Computed values

reduced-density amorphous InGaZnO4 (ρ = 5.24 g cm⁻³), Zn atom (bonded to 4 O at 1.85 to 2.15 Å), defect-free, quenched sample 4 | r2SCAN with semicore states (remark: such values missed their lab check; a learned potential made the glass) | quadrupole coupling C_Q of ⁶⁷Zn -34.5 MHz